formula & symmetry & case & functional & remark & isotropic ²⁵Mg hyperfine coupling a [MHz] & axial ²⁵Mg hyperfine coupling b (A∥ = a + 2b) [MHz] \\
\hline
MgO & - & defect pair of Ti incorporated on the Mg sublattice and a vacant O site (Ti_Mg–Va_O), charge 0, spin 1, about C4v symmetry, nucleus: Mg with 5 O at 2.09 to 2.11 Å, 4.08 Å from the atom with the most spin & PBEsol on HSE06 geometries & the isotropic part lacks core polarization & 3.85 & 0.11 \\
beta-Ga2O3 & C2/m & Mg on Ga's site next to S on O's site, charge 0, spin 1/2, on the O site with 3 Ga at a mean 1.91 Å and the Ga site with 6 O at a mean 2.00 Å, about C1 symmetry, nucleus: Mg with 5 O at 1.97 to 2.14 Å and 1 S at 2.55 Å, part of the defect, 2.55 Å from the atom with the most spin & r2SCAN on HSE06 geometries & this charge is never the stable one; the isotropic part lacks core polarization & -1.32 & -0.90 \\